Computed values

Ga8Al2N4As5P [Pm] by SevenNet-l3i5 (machine-learned potential) -> formation energy per atom -0.19 eV/atom
monoclinic Pt4Co2Fe3 [C2/m, monoclinic] by EAM (force field) -> average volume per atom 12.6 A^3/atom
Na2CdSTe [P3m1], N substituting for S, 25% N by LMBJ -> total magnetization of the cell 1 Bohr magnetons, highest spin moment of any atom 0.589 Bohr magnetons
hexagonal PtSrSb [P-6m2, hexagonal] by r2SCAN+SOC (remark: doubtful: it includes the strain energy of another functional's geometry) -> formation energy per atom -1.05 eV/atom
monoclinic Cu4Au2Pt3 [C2/m, monoclinic] by PBEsol -> electronic density of states near the Fermi level (within about 0.2 eV) 0.422 states/eV per atom, Hill shear modulus 57.91 GPa, VRH Young's modulus 158.9 GPa, Poisson's ratio from the Hill-averaged bulk and shear moduli 0.372, speed of sound (longitudinal, polycrystalline) 4.172 km/s, shear sound speed (polycrystalline) 1.882 km/s
In2SbSe [P4/mmm], (110) surface, 11.9 Å film by BEEF-vdW (remark: doubtful: it includes the strain energy of another functional's geometry) -> γ_surf 0.23 J/m²
rhombohedral SrBaSbI [R3m, rhombohedral], (11-20) face, d_slab = 9.8 Å by HSE06 -> γ_surf 0.50 J/m²
tetragonal Ru2ScP2 [I4/mmm, tetragonal], (100) face, d_slab = 4.0 Å by HSE06 -> calculated band gap 0.00 eV
orthorhombic GaIn2BAs4 [Pmm2, orthorhombic], sulfur-for-arsenic substitution (SAs) (next to 2 B), 1 out of 16 by r2SCAN+D4 -> energy of substitution -0.84 eV
tetragonal AlGa6InN8 [P-4m2, tetragonal] by DD-RSH-CAM -> calculated largest gap near E_F 3.066 eV, calculated occupied-unoccupied gap 3.066 eV
monoclinic SnTi3C [C2/m, monoclinic], tantalum-for-titanium substitution (TaTi) (site 2 of 2), 1 out of 18 by r2SCAN+SOC -> electronic density of states near the Fermi level (within about 0.4 eV) 0.866 states/eV per atom
rhombohedral GaIn4AsSb4 [R3m, rhombohedral] by PBEsol (remark: without LO-TO splitting) -> highest phonon wavenumber at q = 0 (without LO–TO splitting) 206 cm^-1
orthorhombic Sn2Pr [Cmmm, orthorhombic] by PBEsol -> electronic density of states near the Fermi level (within about 0.2 eV) 2.271 states/eV per atom, spin polarisation of the electronic states near the Fermi level 76.50 %, highest spin moment of any atom 2.080 Bohr magnetons
orthorhombic W6PCl17 [Imm2, orthorhombic], neutral chlorine vacancy defect (VCl) (site 2 of 8), relative to the pure elements, supercell of 24 atoms by optB88-vdW (remark: doubtful: it includes the strain energy of another functional's geometry) -> ΔE_f 3.37 eV
Cu2SnCl6 [R3], sheet, 1 layer by HSE06+D3 -> calculated E_g^dir 2.522 eV
rhombohedral AlGa3As3Sb [R3m, rhombohedral], (11-20) face, d_slab = 6.1 Å by PBEsol -> electron affinity (EA) 4.91 eV